Task: estimate the r2SCAN meta-GGA result for Au$_4$CuSc (P4/mmm, #123).
Answer: electric field gradient V$_{zz}$ at Sc -0.15 ×10²¹ V/m², EFG asymmetry (Sc) 0.00, size of the Sc NMR quadrupolar coupling C$_Q$ 0.786 MHz, highest nuclear quadrupole resonance frequency of scandium 0.168 MHz, electric field gradient V$_{zz}$ at Cu -0.69 ×10²¹ V/m² and EFG asymmetry (Cu) 0.00

Task: estimate the r2SCAN meta-GGA result for ordered Hf$_{0.5}$Zr$_{1.5}$Ge (Fmm2, #42).
Answer: (ρλ)_max (worst transport axis) 29.8 ×10⁻¹⁶ Ω m²

Task: estimate the r²SCAN+rVV10 result for C$_{10}$H$_{10}$Cl$_3$MnN$_2$O (P$\bar{1}$, #2).
Answer: average volume per atom 11.1 A^3/atom

Task: estimate the r2SCAN meta-GGA result for Ga$_6$La (P4/nbm, #125).
Answer: interband contribution to ε$_2$ at 0.5 eV 38, interband contribution to ε$_2$ at 0.75 eV 54, interband contribution to ε$_2$ at 1 eV 54, interband contribution to ε$_2$ at 1.25 eV 39, interband contribution to ε$_2$ at 1.5 eV 35 and interband contribution to ε$_2$ at 2 eV 33

Q: What does r²SCAN+rVV10 give for Rb2SmHoSe4 (P2/m)?
A: The average volume per atom is 30.5 A^3/atom.

Q: What does r2SCAN meta-GGA give for MgRhRuSi (F$\bar{4}$3m, #216)?
A: The reflectance at 450 nm is 41 %, the reflectance at 550 nm is 44 %, the reflectance at 633 nm is 41 % and the reflectance at 650 nm is 40 %.

Q: What does r2SCAN meta-GGA give for CrRh$_2$Sc (P4/mmm, #123)?
A: The modulus of elasticity in shear is 50.8 GPa, the Young's modulus is 138 GPa, the transverse contraction ratio is 0.36, the mass per unit volume is 8.28 g/cc, the hydrostatic bulk modulus is 164 GPa and the A^U is 3.4.

Q: What does r2SCAN meta-GGA give for F$_5$HgMgNa (C2/c, #15)?
A: The theoretical minimum direct band gap is 3.24 eV and the theoretical band gap with SOC is 3.03 eV.